Task: estimate the PW91 result for a zirconium atom occupying an yttrium lattice site in half-Heusler yttrium platinum antimonide (substituted fraction x = 1/8) (remark: doubtful: it includes the strain energy of another functional's geometry).
Answer: substitution energy 1.23 eV

Task: estimate the DFT-PBEsol result for a (11-20) slab of Al3AsP2 (P3m1) (film thickness 5.9 Å).
Answer: theoretical minimum direct band gap 0.382 eV